Crystal & Space group & Case & Functional & Remark & Result \\
\hline
bixbyite yttrium(III) oxide & - & Mo-on-Y substitution, at the 8a Wyckoff position with 6 O nearest neighbours, average distance 2.28 Å & DFT-HSE06 & - & d_NN(Mo–O) at q = -1 2.21 Å; Mo off-site displacement, q = -1 0.15 Å \\
amorphous TiO2 surface bearing 4.1 OH groups per nm² & - & reaction O-[C5H13O2Si]* + Hf(NMe2)4 → O-Hf(NMe2)3* + [C5H13O2Si]NMe2 (Hf(NMe2)4 = tetrakis(dimethylamido)hafnium) at a full inhibitor layer of trimethoxy(propyl)silane (bound by Si(nPr)(OMe)3 + H* → SiC5H13O2* + CH4O; 2.0 per nm²), in-plane cell area 1.46 nm² & HSE06-D3(BJ)//r2SCAN+rVV10 & not checked against measurements; from a constrained structure, not a true saddle; one patch of a glass that a learned potential made & saddle-point energy relative to the isolated reactants 0.08 eV; reaction barrier from the adsorbed state 1.04 eV \\
4H-silicon carbide & P63mc, hexagonal & As–O defect pair (As_Si–O_C), ground-state configuration in each charge state & DD-r2SCAN & the pair may not be bound; not checked against measurements & relaxation volume in charge state +3 with the Fermi level at the valence band maximum 1.7 Å^3; relaxation volume for q = +3, E_F at the CBM 3.1 Å^3; ∂E^f/∂ε_biax, (001) plane, tensile ε > 0, q = +3, E_F = VBM -102 meV/%; formation energy change per unit tensile strain under [100] uniaxial stress, q = +3, E_F at the valence band maximum -41 meV/% \\
bare C54-TiSi2(001) & - & C atom (in C3H9Pt; bonded to 3 H and Pt) of reacted Pt(MeCp)Me3 (split into C3H9Pt (on Si and Ti) and C6H7 (on Ti)), coverage 0.64 per nm² & PBEsol ΔSCF on r2SCAN+rVV10 geometries & not checked against measurements; the thin slab distorts; the surface is metastable, as it has a lower form; other products may be lower & C 1s core-level shift (CLS) referenced to C bonded to 3 H and Pt in a free MeCpPtMe3 molecule, with the adsorbate-free substrate's work function added -1.74 eV \\
gallium(III) phosphide & F-43m, cubic & slip by 1/2[1-10] on (111), shuffle plane, 3% tension along the slip-plane normal, work done against that constant stress included & HSE06 on r2SCAN geometries & not checked against measurements & unstable stacking fault energy γ_usf with relaxation only normal to the slip plane 1548 mJ/m² \\
isolated system of one neutral cadmium atom and one neutral gold atom & - & lowest-lying state found, central collision (b = 0), energy in the centre-of-mass frame & scalar-relativistic LDA & not checked against measurements & internuclear separation at closest approach for E = 1 eV 2.036 Å; internuclear separation at closest approach for E = 3 eV 1.932 Å; internuclear separation at closest approach for E = 10 eV 1.749 Å; internuclear separation at closest approach for E = 30 eV 1.531 Å; internuclear separation at closest approach for E = 100 eV 1.258 Å; internuclear separation at closest approach for E = 300 eV 1.003 Å \\
amorphous InGaZnO4 & - & Ga atom (bonded to 5 O at 1.90 to 2.11 Å), defect-free, quenched sample 4 & HSE06 on r2SCAN geometries & such values missed their lab check; a learned potential made the glass & NQCC C_Q for Ga-71 -10.6 MHz \\
bixbyite indium sesquioxide & Ia-3, cubic & Ni-on-In substitution, S6 site of the In sublattice, net charge +1 & DFT-HSE06 & - & d(Ni–O) for the 6 closest O atoms 1.93 Å; spring constant along the Ni–O axis for each of the 6 nearest O atoms 4.3 eV/Å² \\
Sb in place of one Al atom in the top plane of the Al/Sc-terminated Al3Sc(111) surface & - & - & rev-vdW-DF2 & - & vertical offset of Sb above the highest atoms of the clean substrate 0.26 Å; displacement Δr of Sb from its nominal lattice site 0.27 Å; Sb–Sc nearest-neighbour distance 2.91 Å; Sb–Al nearest-neighbour distance 3.01 Å; Sb Bader charge -1.01 e; Δr_max (host atoms) 0.12 Å \\
bare Cu(111) & - & RuO4 adsorbed on a full inhibitor layer of methanethiol (bound by MeSH → CH3S* + ½ H2; 6.1 per nm²), 1.48 nm² cell & transition-state theory on rev-vdW-DF2//r2SCAN+rVV10 & not checked against measurements; the adsorbed precursor is ionized, so this holds only at about one per cell; with estimated vibrations & Arrhenius activation energy for molecular desorption (250 °C) 0.69 eV; log10(k_des/s⁻¹) for molecular desorption at 150 °C 7.1; log10(k_des/s⁻¹) for molecular desorption at 250 °C 8.7; log10(k_des/s⁻¹) for molecular desorption at 350 °C 9.8 \\
the third transition state in the aqueous cleavage of the Ti-O bond of Ti(OH)2F-OTi(OH)3 (a cluster model of TiO2) by HCl & - & 3 further explicit waters, etchant at 1 mol/L, its parts already together, a path on which the metal first binds the new group; at this point: Ti-O breaks & ωB97M-V/SMD//B3LYP-D4 & - & Ti-O WBO (bond to leaving group) 0.03; IAO partial charge of the central Ti 1.35 e; IAO-derived partial atomic charge on the O being displaced -0.78 e \\
insertion channel of the gas-phase SiH2 + Ti(CH3)Cl3 reaction leading to Ti(SiH2Cl)(CH3)Cl2 & - & - & ωB97X-D3(BJ) & - & r_Ti–Cl (broken bond, product geometry) 3.63 Å; Mayer bond order of the broken Ti-Cl bond in the product 0.06; length of the new titanium–silicon bond in the reaction product 2.49 Å; Mayer bond order of the product's new titanium–silicon bond 0.92; length of the new silicon–chlorine bond in the reaction product 2.07 Å; Mayer bond order of the product's new silicon–chlorine bond 1.09 \\